compound & space group & theory & remark & ΔH_mix from the Im-3m end members V and Hf [meV per atom] \\
\hline
cubic HfV3 intermetallic & Fm-3m & RPA@PBEsol & doubtful: it includes the strain energy of another functional's geometry & 75.78 \\